Calculated properties

formula  space group  system  method  remark  result
Ti (titanium)  P6_3/mmc  randomly located oxygen interstitial defects (O_i), concentration of 6.2 per 100 host sites  LDA on PBEsol geometries  -  N(EF) 0.91 states/(eV atom)
ZrN  Fm-3m  free-standing 0.44 nm diameter [111] nanowire, 10 atoms per repeat, as Zr5N5  RPBE on rescaled r2SCAN geometries  -  N(EF) (with broadening, EF within the gap) 0.0047 states/(eV atom)
Rh (rhodium)  Fm-3m  isolated 2.29 nm thick (110) slab, 17-atomic-layer-thick film  PBEsol + non-self-consistent spin-orbit coupling on rescaled r2SCAN geometries  functionals differ widely on its moments  N(EF) 1.43 states/(eV atom)
IrSi (iridium monosilicide)  Pnma  isolated [001] wire in vacuum, 0.59 nm in diameter,, 12 atoms per unit cell, composition Ir6Si6  PBEsol on rescaled r2SCAN geometries  partly reconstructed from the ideal cut; its moments gain little, and may vanish with more k-points  N(EF) 0.403 states/(eV atom)
Al3Nb (niobium trialuminide)  I4/mmm  random distribution of aluminum vacancies, DO22 structure, 3.1 defects/100 lattice sites = 4% of Al positions  DFT (PBEsol)  -  N(EF) 0.40 states/(eV atom)
Co (cobalt)  P6_3/mmc  randomly located nitrogen interstitial defects (N_i), 3.1 per 100 host sites, ferromagnetic initial configuration  r2SCAN on PBEsol geometries  this functional tends to overestimate metals' moments  N(EF) 0.76 states/(eV atom)
NbSi2 (niobium disilicide)  P6_222  random distribution of niobium vacancies, c = 3.2/100 per lattice site, or 10% relative to Nb sites only  LDA on PBEsol geometries  -  N(EF) 0.30 states/(eV atom)
Nb (niobium)  Im-3m  isolated 2.35 nm thick (110) slab, 10-atomic-layer-thick film  PBEsol on rescaled r2SCAN geometries  -  N(EF) 1.40 states/(eV atom)
MoSi2 (molybdenum disilicide)  I4/mmm  isolated [110] wire in vacuum, 1.26 nm in diameter,, 42 atoms per unit cell, composition Mo14Si28  RPBE on rescaled r2SCAN geometries  functionals differ widely on its moments; its moments gain little, and may vanish with more k-points  N(EF) 0.603 states/(eV atom)
Ni2Si (dinickel silicide)  Pnma  antisite mixing between the sublattices, degree of long-range order η = 0.51, 1 for perfect order, 0 for a random alloy  LDA on PBEsol geometries  the lattice partly rebuilt itself on relaxing; a cell changed shape, which a film might not allow  N(EF) 0.59 states/(eV atom); ΔE per atom with respect to the ideal crystal 0.214 eV/atom
Al3Pd2  P-3m1  Pd randomly substituted for Al, c = 6.0/100 per lattice site, or 10% relative to Al sites only  DFT (PBEsol)  -  N(EF) 0.32 states/(eV atom)
Mo (molybdenum)  Im-3m  isolated 0.73 nm thick (111) slab, 8 atomic layers thick, top surface covered by an ordered chlorine overlayer at 5.8 atoms nm⁻²  r2SCAN meta-GGA  -  density of states at the Fermi energy per conductor atom 0.869 states/(eV atom)
WSi2 (tungsten disilicide)  I4/mmm  isolated [110] wire in vacuum, 1.65 nm in diameter,, 72 atoms per unit cell, composition W24Si48  r2SCAN meta-GGA  magnetic here, unlike the bulk, perhaps spuriously; functionals differ widely on its moments; its moments gain little, and may vanish with more k-points  N(EF) 0.397 states/(eV atom)
Au (gold)  Fm-3m  isolated 3.1 nm thick (100) slab, 15-atomic-layer-thick film  PBEsol on rescaled r2SCAN geometries  -  N(EF) 0.277 states/(eV atom)
CoSi (cobalt monosilicide)  P2_13  random distribution of silicon vacancies, 24% of Si sites or 12.0 defects per 100 total sites, initial magnetic moments parallel  r2SCAN on PBEsol geometries  this functional tends to overestimate metals' moments  N(EF) 0.39 states/(eV atom)
RuAl (ruthenium aluminide)  Pm-3m  Ru randomly substituted for Al, c = 2.8/100 per lattice site, or 6% relative to Al sites only  DFT (PBEsol)  run without spin, though such a defect may be magnetic  N(EF) 0.91 states/(eV atom)